DFT results

Compound & Symmetry & System & Functional & Remark & Result \\
\hline
reaction Mo(HN(CH3)2)(N(CH3)2)(NH)* → Mo(N(CH3)2)(NH)* + HN(CH3)2* on Mo/N-terminated β-Mo2N(001) & - & - & RPBE//rev-vdW-DF2 & this method puts whole depositions too far uphill & reaction energy relative to isolated adsorbed species, without coadsorbate interactions -0.13 eV \\
wurtzite ZnO & P63mc & Mn on Zn's site, charge +2, spin 3/2, about Cs symmetry, nucleus: O with 1 Mn at 1.77 Å and 3 Zn at 2.13 to 2.14 Å, 1.77 Å from the atom with the most spin & DD-PBE0 on HSE06 geometries & - & isotropic hyperfine parameter a for ¹⁷O -1.94 MHz; ¹⁷O dipolar hyperfine coupling T (A∥ = a$_{iso}$ + 2T) 7.22 MHz; ¹⁷O quadrupolar coupling constant C$_Q$ -4.99 MHz; Voronoi spin population of the atom -0.003 electrons \\
IGZO (InGaZnO$_4$) & P2/m & substitutional tin impurity at the gallium site adjacent to an oxygen vacancy (Sn$_{\mathrm{Ga}}$–V$_{\mathrm{O}}$), with its cations ordered, on the O site with 2 Ga + 2 Zn neighbours at a mean 1.99 Å, net spin 1 μB at charge +2 and 0 μB at charge +1 & HISS & one charge is never the lowest (negative U); the pair isn't bound at some charges; such values missed their lab check & photon energy of vertical emission on electron capture at charge +2, if radiative 1.20 eV; optical ionization energy (vertical) for electron detrapping from charge +1 3.57 eV; classical (Franck-Condon) emission energy for radiative hole capture at charge +1 0.47 eV; vertical optical ionization energy, hole to the valence band, initial charge state +2 2.84 eV \\
palladium silicide (Pd$_2$Si) & P$\bar{6}$2m & randomly distributed O interstitials, 5.8 per 100 lattice sites & GGA-PBEsol & part may come from the host's own distortion; many defects may have changed form on relaxing; a cell changed shape, which a film might not allow & atomic RMSD from ideal lattice sites 0.27 Å; largest principal strain against the perfect crystal at equal volume (in any cell, uncertain by up to 2 points) 3.2 %; mean number of silicon neighbours around an interstitial 1.9; mean number of palladium neighbours around an interstitial 0.7 \\